Simulation summary

PET-MAD-S 1.6 (machine-learned potential) predicts that TaW$_{3}$ (space group Cmmm, no. 65) has a K$_{0}$ of 210 GPa.
PET-OMat-S (machine-learned potential) predicts that YScIn2N4 (space group I-4m2) has a K$_{0}$ of 160 GPa.